DFT results

compound & symmetry & method & result \\
\hline
Ga₃CoCa₂ & P6₃/mmc & r2SCAN & formation energy from the elements -0.39 eV atom⁻¹ \\
C13H14O2S2 & P-1 & r2SCAN+rVV10 shifted to the HSE06 gap & absorption threshold for vertical transitions at α = 1 μm⁻¹ 3.41 eV; theoretical blueshift of the absorption onset from the bandgap 0.09 eV; absorption threshold for vertical transitions at α = 10 μm⁻¹ 3.47 eV; direct contribution to the absorption coefficient at 589 nm 0.00 per μm; ideal solar conversion efficiency of a 0.5 micron thick PV cell without phonon-assisted absorption 1.7 % \\
Cs₅Br₄F & I4 & r2SCAN+rVV10 & effective hole mass parallel to the ab plane 3.2 m_0; hole mass parallel to the c-axis 6.4 m_0 \\
Cu₃PdBa₂ & Fmmm & r2SCAN & Bader partial charge averaged over Ba sites 1.22 e; Bader partial charge averaged over Pd sites -0.98 e; Bader partial charge averaged over Cu sites -0.49 e \\
CuPtZr₂ & P2₁/m & r2SCAN & average QTAIM atomic volume of Zr 14.6 Å³; average QTAIM atomic volume of Pt 26.6 Å³; average QTAIM atomic volume of Cu 17.9 Å³ \\
VPbCsS₄ & P2₁/m & r2SCAN+rVV10 & electron m* (∥ a) 2.2 m_0; m_e*[010] 2.8 m_0 \\
AmYbSr₂O₆ & P2₁/c & r2SCAN & n(Yb 5d) per atom summed over filled states 1.2; band center ε_5d − E_VBM of occupied Yb states -2.98 eV; n(Yb 4f) per atom summed over filled states 13; band center ε_4f − E_VBM of occupied Yb states -1.44 eV; n(Am 6d) per atom summed over filled states 1.5; band center ε_6d − E_VBM of occupied Am states -3.32 eV \\
Zn₃Ta₂Ge & P6₃/mmc & r2SCAN & formation energy from the elements -0.15 eV atom⁻¹ \\
NpLaO₂I₂ & P4mm & r2SCAN+rVV10 & electron density-of-states effective mass 4.4 m_0; N_c at 300 K 2.4e+20 cm⁻³; CB1–CB2 separation within the CBM spin channel 0.10 eV; effective mass of a hole (m*_h) 26 m_0; m*_DOS,h 18 m_0; effective density of states in the valence band at 300 K 1.9e+21 cm⁻³ \\
CuCa₂F₆ & P4₂/mnm & r2SCAN+U & shortest Cu–F bond length 1.94 Å; shortest Ca–F bond length 2.20 Å \\
InNi₂Sc₄Si₄ & C2/m & r2SCAN & bulk elastic modulus 117 GPa \\
Zn₂Sr₃P₄ & C2/m & HSE06 & theoretical lowest direct bandgap 0.30 eV; theoretical electronic band gap E_g with SOC included 0.25 eV; theoretical lowest direct energy gap with spin–orbit effects 0.29 eV \\